First-principles data

Calculations on Nb4InC3 [P63/mmc] (+1.6% uniaxial strain along [0001], other dimensions held) with PBEsol yield a DOS within ~0.4 eV of EF of 0.273 states/eV per atom, an energy difference ΔE with respect to the unstrained lattice of 3.724 meV per atom and a longitudinal stress in uniaxial tension (+) or compression (−) of 5.605 GPa.

Calculations on orthorhombic InGa3N3Sb [Pmm2, no. 25] (uniaxially strained by -0.8% along [100]) with MACE-MPA-0 (machine-learned potential) yield an energy difference ΔE with respect to the unstrained lattice of 0.378 meV per atom and a longitudinal stress in uniaxial tension (+) or compression (−) of -0.962 GPa.

With PET-OMAD-S (machine-learned potential), we obtain for NaLuAg8Sb4 [C2/m] a formation energy from the elements of -0.16 eV atom⁻¹.

Calculations on Fe4Ni [Fmmm] with PBEsol yield a length of lattice vector a of 2.836 Å, a lattice parameter b of 3.904 Å, a c of 19.57 Å, a mass density of 8.647 g/cm3, a nearest-neighbor distance averaged over all atoms of 2.409 Å and a min. Ni–1NN distance of 2.407 Å.

Calculations on monoclinic tantalum pentoxide [C2/m, no. 12] (initial structure: C2) with PBEsol yield a shortest distance between tantalum and a neighbouring atom of 1.857 Å.

Calculations on tetragonal SnSi9 [I-4m2, no. 119] (uniaxially strained by +1% along [001]) with GFN1-xTB (tight binding) (remark: without LO-TO splitting) yield an ω_max(Γ) of 454 cm^-1.

Calculations on tetragonal Sr2TiRuO6 [I4/m, no. 87] (+1.6% (001) biaxial strain) with PBEsol (remark: doubtful: the run may have ended in a false, metastable or unconverged electronic or spin state) yield a min. Sr–1NN distance of 2.758 Å and a d_max from Sr to its first coordination shell of 2.795 Å.

With PBE+D3(BJ), we obtain for TiSnWSe6 [Cm] a mass density of 6.941 g/cm3, a nearest-neighbor distance averaged over all atoms of 2.569 Å, a length of lattice vector a of 19.13 Å, a lattice parameter b of 3.462 Å, a c of 5.958 Å and a conventional unit-cell parameter β of 91.70 deg.